According to PW91, ScAlBr<sub>5</sub>Cl (space group P1) (remark: doubtful: it includes the strain energy of another functional's geometry) has an energy relative to the composition-weighted average of ScAlCl<sub>6</sub> and ScAlBr<sub>6</sub> in their R-3 forms of 4.855 meV atom⁻¹.
At the MS2 level, ScAlBr2Cl4 (space group P-1) (remark: doubtful: it includes the strain energy of another functional's geometry) shows an energy relative to the composition-weighted average of ScAlCl<sub>6</sub> and ScAlBr<sub>6</sub> in their R-3 forms of 10.56 meV atom⁻¹.